Calculated properties

| crystal | symmetry | case | theory | result |
|---|---|---|---|---|
| In4Al2AsSb5 | P3m1 | +1% biaxial strain in the (0001) plane | DFT (r2SCAN) | a-axis length 4.541 angstrom; unit-cell edge length c 21.88 angstrom; mass density 5.089 g/cm3; mean distance to the closest neighbouring atom 2.717 angstrom; smallest first-neighbour distance of arsenic 2.647 angstrom; maximum first-shell As–neighbour separation r_max 2.732 angstrom |
| hexagonal titanium diboride | - | - | N12 | DOS near EF (about ±0.4 eV) 0.144 states/eV per atom; direction-averaged ωp 3.497 eV; ħω_p,ab 3.601 eV; ρ0λ averaged over transport directions 23.09 10⁻¹⁶ Ω m²; basal-plane ρλ 21.29 10⁻¹⁶ Ω m²; out-of-plane (c-axis) ρλ product 27.79 10⁻¹⁶ Ω m² |